Relaxed structures from a DFT study of the reaction H2(g) + CH3* → H* + CH4(g) (exchange with a surface group; the molecule's H atom bonds to the surface group's C atom, and the rest of the molecule stays on the surface) at a surface In atom on otherwise clean InN(10-10)

They can include metastable forms and reference structures, such as a clean host or a free molecule. Learned potentials proposed many of the starting structures, and made any amorphous part.

A slab (CH22In48N48), relaxed in r2SCAN+rVV10 with the first 48 atoms held:
119
Lattice="14.1508 0 0 0 11.4112 0 0 0 25" pbc="T T F"
H 0 5.147 6
H 3.538 5.147 6
H 7.075 5.147 6
H 10.613 5.147 6
H 0 10.852 6
H 3.538 10.852 6
H 7.075 10.852 6
H 10.613 10.852 6
H 0 2.487 6.701
H 3.538 2.487 6.701
H 7.075 2.487 6.701
H 10.613 2.487 6.701
H 0 8.193 6.701
H 3.538 8.193 6.701
H 7.075 8.193 6.701
H 10.613 8.193 6.701
In 0 0 7.658
In 3.538 0 7.658
In 7.075 0 7.658
In 10.613 0 7.658
N 0 2.165 7.658
N 3.538 2.165 7.658
N 7.075 2.165 7.658
N 10.613 2.165 7.658
In 0 5.706 7.658
In 3.538 5.706 7.658
In 7.075 5.706 7.658
In 10.613 5.706 7.658
N 0 7.87 7.658
N 3.538 7.87 7.658
N 7.075 7.87 7.658
N 10.613 7.87 7.658
In 1.769 2.853 8.68
In 5.307 2.853 8.68
In 8.844 2.853 8.68
In 12.382 2.853 8.68
N 1.769 5.018 8.68
N 5.307 5.018 8.68
N 8.844 5.018 8.68
N 12.382 5.018 8.68
In 1.769 8.558 8.68
In 5.307 8.558 8.68
In 8.844 8.558 8.68
In 12.382 8.558 8.68
N 1.769 10.723 8.68
N 5.307 10.723 8.68
N 8.844 10.723 8.68
N 12.382 10.723 8.68
N 1.783 2.142 10.708
N 5.306 2.125 10.692
N 8.83 2.141 10.709
N 12.383 2.133 10.705
In 1.768 5.649 10.734
In 8.846 5.649 10.734
In 5.306 5.666 10.721
In 12.384 5.651 10.742
N 1.769 7.829 10.702
N 5.307 7.841 10.705
N 8.844 7.83 10.702
N 12.382 7.833 10.703
In 1.768 11.374 10.732
In 5.306 11.362 10.735
In 8.844 11.373 10.734
In 12.383 11.364 10.736
In 0.008 2.843 11.699
In 3.567 2.832 11.734
In 7.045 2.83 11.733
In 10.607 2.843 11.696
In 0.001 8.549 11.695
In 3.533 8.557 11.689
In 7.08 8.559 11.69
In 10.613 8.551 11.695
N 0.004 4.999 11.776
N 3.55 4.994 11.756
N 7.062 4.992 11.754
N 10.611 4.998 11.774
N 0.003 10.704 11.765
N 3.534 10.707 11.764
N 7.077 10.709 11.765
N 10.612 10.705 11.764
N 0.005 2.119 13.782
N 10.612 2.118 13.783
N 3.576 2.156 13.788
N 7.033 2.155 13.793
In 3.496 5.645 13.823
In 7.111 5.646 13.821
N 0.007 7.819 13.783
N 3.539 7.803 13.776
N 7.073 7.803 13.775
N 10.609 7.818 13.781
In 3.533 0 13.866
In 0.01 5.661 13.897
In 10.61 5.662 13.892
In 7.08 11.41 13.874
In 10.615 11.373 13.88
In 14.149 11.375 13.876
In 8.825 2.981 14.54
In 12.384 3 14.542
In 1.777 8.716 14.536
In 5.306 8.73 14.494
In 8.837 8.712 14.536
In 12.383 8.702 14.542
In 1.789 2.977 14.558
N 1.779 5.009 14.849
N 5.305 4.951 14.753
N 8.836 5.009 14.834
N 12.384 5.02 14.83
N 1.774 10.736 14.826
N 5.304 10.735 14.792
N 8.84 10.73 14.816
N 12.384 10.722 14.822
In 5.302 2.762 14.982
H 5.306 5.294 15.716
H 1.79 1.127 16.484
H 1.814 1.77 16.884
H 4.858 1.182 17.143
C 5.292 2.178 17.065
H 6.314 2.14 17.444
H 4.72 2.883 17.668

A slab (CH22In48N48), relaxed in r2SCAN+rVV10 with the first 48 atoms held:
119
Lattice="14.1508 0 0 0 11.4112 0 0 0 25" pbc="T T F"
H 0 5.147 6
H 3.538 5.147 6
H 7.075 5.147 6
H 10.613 5.147 6
H 0 10.852 6
H 3.538 10.852 6
H 7.075 10.852 6
H 10.613 10.852 6
H 0 2.487 6.701
H 3.538 2.487 6.701
H 7.075 2.487 6.701
H 10.613 2.487 6.701
H 0 8.193 6.701
H 3.538 8.193 6.701
H 7.075 8.193 6.701
H 10.613 8.193 6.701
In 0 0 7.658
In 3.538 0 7.658
In 7.075 0 7.658
In 10.613 0 7.658
N 0 2.165 7.658
N 3.538 2.165 7.658
N 7.075 2.165 7.658
N 10.613 2.165 7.658
In 0 5.706 7.658
In 3.538 5.706 7.658
In 7.075 5.706 7.658
In 10.613 5.706 7.658
N 0 7.87 7.658
N 3.538 7.87 7.658
N 7.075 7.87 7.658
N 10.613 7.87 7.658
In 1.769 2.853 8.68
In 5.307 2.853 8.68
In 8.844 2.853 8.68
In 12.382 2.853 8.68
N 1.769 5.018 8.68
N 5.307 5.018 8.68
N 8.844 5.018 8.68
N 12.382 5.018 8.68
In 1.769 8.558 8.68
In 5.307 8.558 8.68
In 8.844 8.558 8.68
In 12.382 8.558 8.68
N 1.769 10.723 8.68
N 5.307 10.723 8.68
N 8.844 10.723 8.68
N 12.382 10.723 8.68
N 1.783 2.142 10.708
N 5.306 2.126 10.692
N 8.829 2.141 10.709
N 12.383 2.134 10.706
In 1.767 5.649 10.734
In 8.845 5.649 10.735
In 5.306 5.666 10.721
In 12.383 5.652 10.742
N 1.768 7.829 10.702
N 5.307 7.842 10.704
N 8.844 7.83 10.703
N 12.382 7.833 10.704
In 1.768 11.374 10.733
In 5.307 11.362 10.735
In 8.844 11.373 10.735
In 12.382 11.364 10.736
In 0.009 2.845 11.7
In 3.566 2.833 11.734
In 7.044 2.83 11.734
In 10.606 2.843 11.696
In 0 8.549 11.696
In 3.533 8.556 11.689
In 7.08 8.559 11.69
In 10.613 8.551 11.696
N 0.004 5.001 11.777
N 3.55 4.995 11.756
N 7.062 4.992 11.755
N 10.61 4.999 11.774
N 0.002 10.703 11.764
N 3.534 10.705 11.762
N 7.077 10.709 11.766
N 10.612 10.705 11.765
N 0.004 2.12 13.783
N 10.61 2.118 13.783
N 3.577 2.156 13.786
N 7.031 2.156 13.795
In 3.494 5.646 13.824
In 7.111 5.647 13.822
N 0.008 7.821 13.784
N 3.537 7.804 13.776
N 7.073 7.803 13.775
N 10.609 7.819 13.782
In 3.536 0.001 13.863
In 7.079 -0.001 13.875
In 0.01 5.662 13.898
In 10.61 5.663 13.894
In 10.614 11.374 13.881
In 14.147 11.376 13.875
In 8.823 2.982 14.541
In 12.383 3.001 14.54
In 1.777 8.72 14.535
In 5.306 8.73 14.493
In 8.836 8.713 14.536
In 12.383 8.703 14.542
In 1.79 2.975 14.561
N 1.778 5.007 14.85
N 5.304 4.953 14.752
N 8.835 5.01 14.835
N 12.384 5.021 14.831
N 1.774 10.74 14.825
N 5.303 10.734 14.793
N 8.839 10.731 14.817
N 12.384 10.723 14.823
In 5.3 2.762 14.984
H 5.305 5.295 15.715
H 1.865 1.043 16.407
H 1.944 1.688 16.803
H 4.985 1.145 17.137
C 5.291 2.188 17.069
H 6.293 2.289 17.49
H 4.607 2.816 17.642

A slab (CH22In48N48), relaxed in r2SCAN+rVV10 with the first 48 atoms held:
119
Lattice="14.1508 0 0 0 11.4112 0 0 0 25" pbc="T T F"
H 0 5.147 6
H 3.538 5.147 6
H 7.075 5.147 6
H 10.613 5.147 6
H 0 10.852 6
H 3.538 10.852 6
H 7.075 10.852 6
H 10.613 10.852 6
H 0 2.487 6.701
H 3.538 2.487 6.701
H 7.075 2.487 6.701
H 10.613 2.487 6.701
H 0 8.193 6.701
H 3.538 8.193 6.701
H 7.075 8.193 6.701
H 10.613 8.193 6.701
In 0 0 7.658
In 3.538 0 7.658
In 7.075 0 7.658
In 10.613 0 7.658
N 0 2.165 7.658
N 3.538 2.165 7.658
N 7.075 2.165 7.658
N 10.613 2.165 7.658
In 0 5.706 7.658
In 3.538 5.706 7.658
In 7.075 5.706 7.658
In 10.613 5.706 7.658
N 0 7.87 7.658
N 3.538 7.87 7.658
N 7.075 7.87 7.658
N 10.613 7.87 7.658
In 1.769 2.853 8.68
In 5.307 2.853 8.68
In 8.844 2.853 8.68
In 12.382 2.853 8.68
N 1.769 5.018 8.68
N 5.307 5.018 8.68
N 8.844 5.018 8.68
N 12.382 5.018 8.68
In 1.769 8.558 8.68
In 5.307 8.558 8.68
In 8.844 8.558 8.68
In 12.382 8.558 8.68
N 1.769 10.723 8.68
N 5.307 10.723 8.68
N 8.844 10.723 8.68
N 12.382 10.723 8.68
N 1.783 2.142 10.708
N 5.305 2.126 10.692
N 8.83 2.141 10.709
N 12.383 2.134 10.706
In 1.768 5.649 10.734
In 8.846 5.649 10.735
In 5.306 5.666 10.721
In 12.383 5.652 10.742
N 1.769 7.829 10.702
N 5.307 7.842 10.704
N 8.844 7.83 10.703
N 12.382 7.833 10.704
In 1.768 11.374 10.733
In 5.306 11.362 10.735
In 8.844 11.373 10.735
In 12.382 11.364 10.737
In 0.009 2.844 11.7
In 3.566 2.832 11.735
In 7.045 2.831 11.732
In 10.607 2.843 11.696
In 0.001 8.549 11.695
In 3.533 8.557 11.689
In 7.08 8.559 11.69
In 10.613 8.551 11.696
N 0.004 5 11.776
N 3.551 4.994 11.756
N 7.062 4.993 11.754
N 10.61 4.999 11.774
N 0.002 10.704 11.765
N 3.533 10.707 11.764
N 7.078 10.709 11.766
N 10.612 10.705 11.765
N 0.004 2.12 13.782
N 10.612 2.118 13.783
N 3.576 2.156 13.789
N 7.034 2.155 13.791
In 3.496 5.645 13.824
In 7.111 5.647 13.822
N 0.007 7.82 13.782
N 3.539 7.803 13.776
N 7.073 7.803 13.775
N 10.608 7.819 13.781
In 3.533 0.001 13.866
In 7.08 -0.001 13.874
In 0.01 5.661 13.896
In 10.61 5.662 13.893
In 10.615 11.374 13.882
In 14.148 11.376 13.876
In 8.824 2.982 14.54
In 12.384 3.001 14.543
In 1.777 8.717 14.535
In 5.306 8.731 14.494
In 8.836 8.713 14.537
In 12.383 8.701 14.541
In 1.788 2.977 14.561
N 1.779 5.009 14.849
N 5.305 4.95 14.753
N 8.835 5.01 14.834
N 12.384 5.021 14.829
N 1.774 10.736 14.824
N 5.304 10.736 14.791
N 8.839 10.731 14.817
N 12.384 10.722 14.822
In 5.304 2.76 14.981
H 5.306 5.293 15.716
H 1.78 1.124 16.472
H 1.792 1.764 16.878
C 5.317 2.163 17.06
H 4.752 1.236 17.161
H 6.342 1.973 17.381
H 4.883 2.936 17.695
